We ran DFT-PBEsol on RbAgBr2 (space group P4/nmm, #129) (remark: without LO-TO splitting) and found that its highest Γ-point phonon frequency is 170 cm-1.
When Hf4CoAg (space group P4/mmm, #123) is calculated with SevenNet-l3i5 (machine-learned potential) (remark: without LO-TO splitting), the highest Γ-point phonon frequency is 155 cm-1.
When MoSi2-type AlAu2 is calculated with DFT-PBEsol (remark: without LO-TO splitting), the highest Γ-point phonon frequency is 198 cm-1.
We ran DFT-PBEsol on InGa2AlAs4 (space group Amm2, #38) (remark: without LO-TO splitting) and found that its highest Γ-point phonon frequency is 348 cm-1.
We ran PET-OMat-S (machine-learned potential) on ordered Sn0.2Ge0.2Si0.6 (space group R3m, #160) (remark: without LO-TO splitting) and found that its highest Γ-point phonon frequency is 459 cm-1.
We ran DFT-PBEsol on GaAl5P5As (space group Cm, #8) (remark: without LO-TO splitting) and found that its highest Γ-point phonon frequency is 440 cm-1.
When hexagonal TaB2 is calculated with rev-vdW-DF2 (remark: without LO-TO splitting), the highest Γ-point phonon frequency is 792 cm-1.
We ran r2SCAN+D3(BJ)-ATM on LuHfTaO6 (space group P42nm) (remark: without LO-TO splitting) and found that its highest Γ-point phonon frequency is 833 cm-1.